Computed values

With ωB97X-D3(BJ), we obtain for the reactant adduct in the vapor-phase ligand-exchange step Mo(CH₂CHCH₂)₄ + Al(CH₃)₃ → Mo(CH₂CHCH₂)₃(CH₃) + Al(CH₂CHCH₂)(CH₃)₂ (calculated as a singlet) a Mo-C bond length (bond that breaks during the reaction) of 2.27 Å, a Mayer bond order (MBO) of the Mo–C bond cleaved during the reaction of 1.77, an Al-C bond length (bond that breaks during the reaction) of 1.97 Å, a Mayer bond order (MBO) of the Al–C bond cleaved during the reaction of 1.06, a r_Mo–C (bond formed during the reaction) of 5.21 Å and a Mayer bond order (MBO) of the Mo–C bond created during the reaction of 0.00.
Calculations on the product complex of the gas-phase protolysis MoHCp(CO)3 + CH3OH → MoH(CH3O)(CO)3 + CpH (calculated as a singlet) with ωB97X-D3(BJ) yield a Mo-C bond length (bond that breaks during the reaction) of 2.24 Å, a Mayer bond order (MBO) of the Mo–C bond cleaved during the reaction of 2.55, a H-O bond length (bond that breaks during the reaction) of 2.22 Å, a Mayer bond order (MBO) of the H–O bond cleaved during the reaction of 0.00, a r_Mo–O (bond formed during the reaction) of 2.12 Å and a Mayer bond order (MBO) of the Mo–O bond created during the reaction of 0.69.